First-principles data

With r2SCAN+U, we obtain for Li4MnFe3O8 (C2/m) a theoretical energy band gap of 1.17 eV.
With r2SCAN+U, we obtain for NiMo2O6 (Pbcn, No. 60) a theoretical energy band gap of 0.00 eV.
With hybrid DFT (HSE06), we obtain for In5SnSb3Te (P1, No. 1) a theoretical energy band gap of 0.32 eV.
With hybrid DFT (HSE06), we obtain for MnGeO4 (Pnc2, No. 30) a theoretical energy band gap of 3.00 eV.
With DFT (r2SCAN), we obtain for ZrCo4P2 (P42/mnm, No. 136) (non-spin-polarized) a theoretical energy band gap of 0.00 eV.
With DFT-PBE, we obtain for LiVMoO6 (Immm, No. 71) a theoretical energy band gap of 2.84 eV.
With DD-r2SCANH with spin-orbit coupling, we obtain for CsLi2F3 (Cmc21, No. 36) a theoretical energy band gap of 12.39 eV.
Calculations on Ba2BeF6 (C2/c, No. 15) with hybrid DFT (HSE06) yield a theoretical energy band gap of 9.38 eV.
With DFT-PBEsol, we obtain for CoRhBe2 (Fm-3m, No. 225) a theoretical energy band gap of 0.00 eV.
Calculations on PrCoGe (P4/nmm, No. 129) with DFT (r2SCAN) (remark: 4f levels left out) yield a theoretical energy band gap of 0.00 eV.
With DFT (LDA), we obtain for V5S4 (I4/m) a theoretical energy band gap of 0.00 eV.
Calculations on CsCrCl3 (C2/c, No. 15) with r2SCAN+U yield a theoretical energy band gap of 1.65 eV.